## rocksaline MgMoN2(10-12) covered by rock-salt LiF(100)
r2SCAN+rVV10 results
work of separation: 0.701 J/m²
shortest interfacial contact distance: 2.05 angstrom
interface dipole (ID): -1.47 eV

## cubic InP(100) covered by defect chalcopyrite ZnAl2Te4(100)
r2SCAN+rVV10 results
work of separation: 0.746 J/m²
shortest interfacial contact distance: 2.27 angstrom
interface dipole (ID): 0.199 eV

## monoclinic BiO2(100) on an orthorhombic AlInN2(010) [wurtzite (10-10)] substrate, coincidence cell 2
r2SCAN+rVV10 with HSE06 band edges results
Ev(BiO2) - Ev(AlInN2): -1.41 eV
Ec(BiO2) - Ec(AlInN2): -1.62 eV

## cubic ZrO2(111) covered by fcc Cu(100), coincidence cell 3
r2SCAN+rVV10 results
remark: this method failed a lab check: work of separation
work of separation: 0.928 J/m²

## monoclinic Te2O5(001) covered by cubic ZrMo2(111)
r2SCAN+rVV10 results
remark: this method failed a lab check: work of separation
work of separation: 3.97 J/m²

## tetragonal Mn2Au(001)/cubic RuGe(100) stack
r2SCAN+rVV10 with HSE06 band edges results
remark: this method failed a lab check: a barrier's change between two metals on one substrate
n-type SBH: 0.328 eV
p-type SBH: 0.221 eV

## As2V [#12]
r2SCAN results
average volume per atom: 16.0 Å3/atom

## amorphous Al0.6Mg0.4O1.3 gate dielectric on GaN
r2SCAN with hybrid band edges results
remark: a learned potential made the glass
valence-band offset ΔEv (barrier for holes): 1.92 eV

## interface between LaTa and amorphous HfO2
r2SCAN results
remark: a learned potential made the glass; this method failed a lab check: effective work function on HfO₂
eWF: 3.32 eV

## tetragonal Hf2Si(101)/orthorhombic Sb2Se3(101) stack
r2SCAN+rVV10 with HSE06 band edges results
remark: this method failed a lab check: a barrier's change between two metals on one substrate
n-type SBH: 0.868 eV
p-type SBH: 0.473 eV

## cubic GaAs(110) covered by tetragonal AuI(001)
r2SCAN+rVV10 results
work of separation: 0.185 J/m²
shortest interfacial contact distance: 3.56 angstrom
interface dipole (ID): -0.0558 eV

## tetragonal MoSi2(101) covered by orthorhombic PtSi(100), coincidence cell 4
r2SCAN+rVV10 results
work of separation: 3.05 J/m²
shortest interfacial contact distance: 2.35 angstrom
work function difference (PtSi minus MoSi2): -0.0668 eV